Simulation summary

r²SCAN predicts that HfCu2Si2 (P-3m1) has a total magnetic moment per atom of 0.00 Bohr magnetons per atom.

r²SCAN gives intermetallic RePd2 (P-3m1, trigonal) a volume per atom of 14.7 Å3/atom.

r²SCAN gives intermetallic Ta6RhGa (Pm-3, cubic) a bulk modulus B_0 of 215 GPa.

r²SCAN predicts that the (001) surface of K3Cu2Au11 (C2/m) has a workfunction of 2.81 eV.

r²SCAN gives tantalum iridium boride (TaIrB3) (Cmcm, orthorhombic) a bulk modulus B_0 of 329 GPa.

r²SCAN gives LaYO2 (C2/m) a formation energy per atom of -3.05 eV per atom.

r²SCAN+rVV10 predicts that Mg8Hg22BeRhSe32 (P1) has a ρ_calc of 6.82 g/cc, a formation energy with respect to competing phases of 71 meV atom⁻¹, a cohesive energy of 2.50 eV per atom and a total DOS at the Fermi energy of 0.00 per eV per atom.

r²SCAN gives Co2OsGe2As4 (P21/c) a total magnetic moment per atom of 0.00 Bohr magnetons per atom.

r²SCAN+U predicts that ZnNi3O4 (Pm-3m) has a maximum on-site magnetic moment of 1.66 μ_B, a magnetic polarization J of 0.00 T and an energy advantage of parallel spin alignment over the best alternative arrangement of -110.8 meV per magnetic atom.

r²SCAN predicts that Al4Si33C36 (P3m1) has a bulk modulus B_0 of 218 GPa.

HSE gives Ge2Sb2O9 (C2/c, monoclinic) a calculated bandgap energy of 2.71 eV.

r²SCAN predicts that the (112) surface of intermetallic TaW2Pd (P42/mmc, tetragonal) has a surface energy σ of 2.62 J/m^2.